DFT results

[ωB97X-D3(BJ)] reaction intermediate of Rh(CH2CHCH2)3 + Zn(C2H5)2 → Rh(CH2CHCH2)2(C2H5) + Zn(CH2CHCH2)(C2H5) (ligand exchange, gas phase), singlet, with both the old and the new bonds, off the path: Zn-C distance (bond that the reaction forms) = 2.25 Å, Zn-C Mayer bond order (bond that the reaction forms) = 0.46
[ωB97X-D3(BJ)] an intermediate of the gas-phase ligand exchange Ti(CH3)Cl3 + Zn(C2H5)2 → Ti(C2H5)Cl3 + Zn(C2H5)(CH3), singlet, whose only reacting bonds are the old Ti-C and the new Ti-C, off the path: Zn-C distance (bond that the reaction forms) = 4.56 Å, Zn-C Mayer bond order (bond that the reaction forms) = 0.00
[ωB97X-D3(BJ)] reaction intermediate of B(CH2CH3)2(CH3) + Zn(C2H5)2 → B(CH2CH3)3 + Zn(C2H5)(CH3) (ligand exchange, gas phase), singlet, with both the old and the new bonds: Zn-C distance (bond that the reaction forms) = 2.23 Å, Zn-C Mayer bond order (bond that the reaction forms) = 0.33